cyclo[CH$_{2}$CH$_{2}$CH$_{2}$CH$_{2}$CH$_{2}$](ads) on RhAl(110), Al/Rh-terminated by r²SCAN+rVV10//rev-vdW-DF2 (remark: the same calculation in rev-vdW-DF2 missed its lab check on binding energies) -> adsorption Gibbs free energy ΔG$_{ads}$(T, p) at T = 200 °C and p = 10 Pa, harmonic approximation 0.47 eV, adsorption Gibbs free energy ΔG$_{ads}$(T, p) at T = 300 °C and p = 10 Pa, harmonic approximation 0.71 eV, adsorption Gibbs free energy ΔG$_{ads}$(T, p) at T = 400 °C and p = 10 Pa, harmonic approximation 0.96 eV